Crystal; Case; Method; Remark; Shortest bond from adsorbate Si to surface Si [Å]; Si–H bond distance in the adsorbate [Å]; Si–Cl bond distance in the adsorbate [Å]
SiH2Cl adsorbed on the F-precovered Si-terminated C54-TiSi2(111) surface (15.4 F/nm²); 1.36 nm² cell; rev-vdW-DF2; "the surface itself rearranges; the layer rearranges into a lower form than its reference; an adsorbed state may be short-lived; the layer has a lower arrangement that the search missed; may include a further rebuilding of the surface"; 2.35; 1.48; 2.06